DFT results

monoclinic Ca3Ga4Ge6 in No. 12 / r2SCAN / density of states at the Fermi energy 0.080 per eV per atom
orthorhombic GdYPt2Ga4 in No. 38 / r2SCAN / density of states at the Fermi energy 0.35 per eV per atom
monoclinic Ca2Au2Ga3 in No. 12 / r2SCAN / density of states at the Fermi energy 0.42 per eV per atom
orthorhombic Ag3Al in No. 44 / r2SCAN / density of states at the Fermi energy 0.26 per eV per atom
rhombohedral Sc3Ni4 in No. 148 / r2SCAN / density of states at the Fermi energy 0.49 per eV per atom
orthorhombic DyPtGe2 in No. 71 / r2SCAN / density of states at the Fermi energy 0.27 per eV per atom
Cs2U2ZrSe6 in C2/m / r2SCAN+rVV10 / density of states at the Fermi energy 0.10 per eV per atom
Ca2AgGaN in P21/m / r2SCAN / density of states at the Fermi energy 0.28 per eV per atom
orthorhombic Y2ZnSi3 in No. 44 / r2SCAN / density of states at the Fermi energy 0.18 per eV per atom
tetragonal La2Au4SnGe3 in No. 115 / r2SCAN / density of states at the Fermi energy 0.38 per eV per atom
tetragonal Hf2RuIn in No. 123 / r2SCAN / density of states at the Fermi energy 0.66 per eV per atom
monoclinic La2Ir2Si in No. 15 / r2SCAN / density of states at the Fermi energy 0.59 per eV per atom
ZrVIr in Imma / r2SCAN / density of states at the Fermi energy 0.63 per eV per atom
monoclinic Ba5Cu in No. 8 / r2SCAN / density of states at the Fermi energy 0.57 per eV per atom
monoclinic Sr2Ag2Ge in No. 15 / r2SCAN / density of states at the Fermi energy 0.14 per eV per atom
tetragonal Ba8P5Se in No. 82 / r2SCAN+rVV10 / density of states at the Fermi energy 0.78 per eV per atom